First-principles data

With MACE-MPA-0 (machine-learned potential), we obtain for Al$_5$CoY [P4/mmm] (remark: without LO-TO splitting) a highest optical phonon frequency at Γ of 368 1/cm.

Calculations on ZnCd$_2$S$_3$ [P3m1] with HSE06 (remark: without LO-TO splitting) yield a highest optical phonon frequency at Γ of 325 1/cm.

Calculations on W$_2$CrCN$_2$ [C2] (at 5 GPa) with PET-OMat-S (machine-learned potential) (remark: without LO-TO splitting) yield a highest optical phonon frequency at Γ of 726 1/cm.

With PET-OMat-S (machine-learned potential), we obtain for In3AlSbAs3 [R3m] (remark: without LO-TO splitting) a highest optical phonon frequency at Γ of 341 1/cm.